We ran HSE on Cd2SiO4 [Pbam, no. 55] and found that its calculated band-gap energy is 2.73 eV.
We ran HISS on Mg3ZnSeTe2S [Pm, no. 6] and found that its calculated band-gap energy is 2.80 eV.
We ran r²SCAN on Ga2InZnBa [Imm2, no. 44] and found that its calculated band-gap energy is 0.00 eV.
We ran HSE12s on Bi2Ba3 [P-3m1, no. 164] and found that its calculated band-gap energy is 0.58 eV.
We ran r²SCAN on Cd5MgS4Te2 [P3m1] and found that its calculated band-gap energy is 0.37 eV.
When RuMoTi2N2 [Imm2, no. 44] is calculated with HSE, the calculated band-gap energy is 0.00 eV.
When MoNb2Ta3 [Cmmm, no. 65] is calculated with HSE, the calculated band-gap energy is 0.00 eV.
We ran HSE on Au4Pt2Ba [I4/mmm, no. 139] and found that its calculated band-gap energy is 0.00 eV.
When ordered Mg0.75Cd0.25 [Fm-3m, no. 225] is calculated with r²SCAN, the calculated band-gap energy is 0.00 eV.
When Co3AlCa4O10 [Cm, no. 8] is calculated with HSEsol, the calculated band-gap energy is 0.00 eV.
We ran AM05 on Hf2ScKO6 [Imm2, no. 44] and found that its calculated band-gap energy is 3.90 eV.
When SnPb4S4Se [R-3m, no. 166] (-2% (0001) biaxial strain) is calculated with HISS, the calculated band-gap energy is 0.30 eV.
When Ga2AgS3I [Cm, no. 8] is calculated with HSE, the calculated band-gap energy is 2.10 eV.
When Hf3P4 [I-43d, no. 220] is calculated with HISS+SOC, the calculated band-gap energy is 0.00 eV.
We ran r²SCAN+D3(BJ) on NaScS2 [R-3m, no. 166] and found that its calculated band-gap energy is 1.79 eV.
When Ti2Sr2Ba2Te7Se [P1, no. 1] is calculated with evGW0@r²SCAN, the calculated band-gap energy is 2.54 eV.
We ran DD-RSH-CAM on Mg3SSe2 [Immm, no. 71] (at a pressure of 2.5 GPa) and found that its calculated band-gap energy is 3.23 eV.
When MgSnP2 [I-42d] is calculated with DD-RSH-CAM, the calculated band-gap energy is 2.13 eV.
When AuLiS [Cmcm, no. 63] is calculated with evGW0@PBEsol, the calculated band-gap energy is 2.36 eV.
We ran HISS+SOC on Au4Zr [I4/m, no. 87] and found that its calculated band-gap energy is 0.00 eV.
We ran HSE on NiAs2 [C2/c, no. 15] and found that its calculated band-gap energy is 1.14 eV. Measurements on NiAs2 (β, rammelsbergite, marcasite type, Pnnm) find a band gap of 0.05 eV (ceramic, thermal gap, approximate, from data at 400-500 K, resistivity vs temperature).
When In2LiAsS2 [I-4m2, no. 119] is calculated with GGA-PBEsol, the calculated band-gap energy is 0.65 eV.
When GaInPSb [R3m, no. 160] (using the InAlPSb cell parameters) is calculated with HISS, the calculated band-gap energy is 0.00 eV.
We ran HSE on NaCl-type MgTe (+1.5% (001) biaxial strain) and found that its calculated band-gap energy is 0.90 eV. In experiments on unstrained MgTe (phase not stated), the band gap is 3.6 eV.
We ran WC on Mo2TiSi6 [C222, no. 21] and found that its calculated band-gap energy is 0.00 eV.
When Ta2Ba2O7 [Imma, no. 74] (strained +1.2% in shear between [001] and [010]) is calculated with evGW0@r²SCAN, the calculated band-gap energy is 4.81 eV.
We ran HISS on PtV5 [Cmmm, no. 65] and found that its calculated band-gap energy is 0.00 eV.
When LaAlSeS [Pm] is calculated with HISS, the calculated band-gap energy is 1.75 eV.
We ran HSE on AlAuTi [F-43m, no. 216] (using the ZrAuAl cell parameters) and found that its calculated band-gap energy is 0.94 eV.
When CuScGe [P-62m, no. 189] is calculated with r²SCAN+rVV10, the calculated band-gap energy is 0.00 eV.
We ran HSE on Li4NI [R-3m, no. 166] (using the Li4NBr cell parameters) and found that its calculated band-gap energy is 2.56 eV.
We ran HSE on Cu3Au3Ti2ZrHf3 [Cmm2, no. 35] (+2.4% uniaxial strain parallel to [001]) and found that its calculated band-gap energy is 0.00 eV.